DFT-r2SCAN run on (111)-oriented Cu3Au-type TiZn3 surface, 11.1 Å film (remark: doubtful: it includes the strain energy of another functional's geometry) finished: surface energy per unit area = 1.56 J m⁻²